Simulation summary

CuAg₈ [I4/mmm] was studied in DFT-r2SCAN, where its states at the Fermi level equals 0.25 per eV per atom.

Within r2SCAN+rVV10, La₆CuSe₅ [C2/m] is found to have a states at the Fermi level of 0.56 per eV per atom.

Within DFT-r2SCAN, Ca2AgAtO6 [R3] is found to have a states at the Fermi level of 0.060 per eV per atom.

Within DFT-r2SCAN, Sc₆Mg₅Sn [Cmmm] is found to have a states at the Fermi level of 0.73 per eV per atom.

Within r2SCAN+rVV10, Ni₂VTeSe₂ [P2₁/m] is found to have a states at the Fermi level of 0.44 per eV per atom.

Nb3Fe8Al [P3m1] was studied in DFT-r2SCAN, where its states at the Fermi level equals 0.76 per eV per atom.

La₃Zn₂In [Cmmm] was studied in DFT-r2SCAN, where its states at the Fermi level equals 1.16 per eV per atom.

Ca₂Pd₇Al₁₂ [P-6] was studied in DFT-r2SCAN, where its states at the Fermi level equals 0.34 per eV per atom.